Calculated properties

- monoclinic BiAsSb₂S₂Te₄ [Cm]: SevenNet-l3i5+D3(BJ) (machine-learned potential) B_0 27 GPa
- monoclinic Li₄Cd₂SiGeO₈ [C2]: MACE-MPA-0+D3(BJ) (machine-learned potential) B_0 80 GPa
- monoclinic Ge₇Si₅ [Cm]: GFN1-xTB (tight binding) B_0 76 GPa
- monoclinic Y₂TaNbO₈ [C2]: SevenNet-0 (machine-learned potential) B_0 138 GPa
- orthorhombic TiPdSi₂ [Pmn2₁]: PET-MAD-S 1.6 (machine-learned potential) B_0 139 GPa
- monoclinic LiBiSb₇InTe₁₄ [Pm]: MACE-MPA-0+D3(BJ) (machine-learned potential) B_0 38 GPa
- monoclinic In₃GaTe₂Se₂ [Cm]: PET-OMat-S+D3(BJ) (machine-learned potential) B_0 26 GPa
- triclinic Ba₄Sn₃PbS₈ [P1]: PET-OMat-S (machine-learned potential) B_0 23 GPa
- rhombohedral InVC₂ [R3m]: PBEsol B_0 148 GPa
- tetragonal Y₂ScInN₄ [P4mm]: PBEsol B_0 174 GPa
- rhombohedral yttrium orthoaluminate (YAlO₃) [R32]: MACE-MPA-0+D3(BJ) (machine-learned potential) B_0 181 GPa [experiment: YAlO3 (GdFeO3-type perovskite, Pnma): bulk modulus 192 GPa (isothermal, from high-pressure compression)]
- monoclinic Bi₂Sb₂Se₃Te₃ [C2/m]: MACE-MPA-0+D3(BJ) (machine-learned potential) B_0 33 GPa
- cubic MgCdCr₄Se₈ [F4̄3m]: PBEsol B_0 74 GPa
- rhombohedral Sc₄O₃Se₃ [R32]: SevenNet-l3i5 (machine-learned potential) B_0 97 GPa
- tetragonal HfTiNbN₃ [I4mm]: MACE-MPA-0 (machine-learned potential) B_0 269 GPa
- trigonal HfTa₂C₃ [P3̄m1]: PBE B_0 296 GPa